Calculated properties

When gaseous SiF(OH) (name: fluoro(hydroxo)silicon) is calculated with ωB97M-V//ωB97X-D3(BJ), the Si 3s share of the orbital emptied by vertical ionization is 51 %, the Si 3p share of the orbital emptied by vertical ionization is 25 %, the F 2p share of the orbital emptied by vertical ionization is 10 %, the O 2p share of the orbital emptied by vertical ionization is 7 % and the root-mean-square radius of the orbital emptied by vertical ionization is 1.5 Å.

We ran ωB97M-V//ωB97X-D3(BJ) on gaseous SiF2(NHMe) (name: difluoro(methylamido)silicon) and found that its Si 3s share of the orbital emptied by vertical ionization is 31 %, its Si 3p share of the orbital emptied by vertical ionization is 27 %, its N 2p share of the orbital emptied by vertical ionization is 20 %, its F 2p share of the orbital emptied by vertical ionization is 11 %, its share of the orbital emptied by vertical ionization that lies outside the free atoms' occupied shells is 6 % and its root-mean-square radius of the orbital emptied by vertical ionization is 1.7 Å.

We ran ωB97M-V//ωB97X-D3(BJ) on gaseous SiF(OH)2 (name: fluorodihydroxosilicon) and found that its Si 3s share of the orbital emptied by vertical ionization is 34 %, its Si 3p share of the orbital emptied by vertical ionization is 29 %, its O 2p share of the orbital emptied by vertical ionization is 22 %, its F 2p share of the orbital emptied by vertical ionization is 7 %, its share of the orbital emptied by vertical ionization that lies outside the free atoms' occupied shells is 7 % and its root-mean-square radius of the orbital emptied by vertical ionization is 1.6 Å.